Crystal	Symmetry	Case	Method	Calculated minimum direct band gap [eV]	expt.
KLiH₂O₂	Pm, no. 6	-2% (100) biaxial strain	PBE	3.074	-
defect chalcopyrite zinc gallium selenide	I4̄, no. 82	-1% (001) biaxial strain	HSE06@PBE	2.414	unstrained ZnGa2Se4 (defect chalcopyrite, I-4): band gap = 2.2 eV (298 K, approximate)
zinc selenide	P6₃mc, no. 186	lattice fixed to that of ZnS	PBE0@PBE	3.909	unstrained ZnSe (F-43m): band gap = 2.6 eV (300 K)
CsLiNb2O6	R32	-	PBE	1.478	-
trigonal yttrium oxysulfide	-	-	PBEsol	3.194	-
MgZnHgTe₃	Imm2, no. 44	-	PBE0@PBE	2.122	-
zinc-blende lead telluride	-	-	GW (G0W0@LDA)	1.782	PbTe (rocksalt, Fm-3m): smallest direct gap = 0.32 eV (300 K)
silicon	-	-	HSE06@PBE	3.290	smallest direct gap = 3.4 eV (300 K)
CsTlBrF₂	Imm2, no. 44	-	LDA	2.430	-
Sn3SiO8	R-3	-	LAK	2.318	-
tungsten disulfide	-	free-standing 2D crystal	r²SCAN+rVV10	1.975	-
arsenic trisulfide	-	free-standing 2D crystal	HSE06@PBE	3.202	-